First-principles data

PbYb2S4 in Pnma; r2SCAN+rVV10; DOS at E_F 1.27 per eV per atom
Pt3Cu2 in R-3m; r2SCAN; absorptive part ε_2 of the interband dielectric function averaged from 800 to 2500 nm 45
CsBr2F7 in P2_1/c; r2SCAN shifted to the HSE06 gap; index of refraction along b at a wavelength of 589 nm 1.64; refractive index along c* at a wavelength of 589 nm 1.67; refractive index for 589 nm light polarised parallel to the a-axis 1.73
PdZn2Al in P6_3/mmc; r2SCAN; volume 15.3 Å3/atom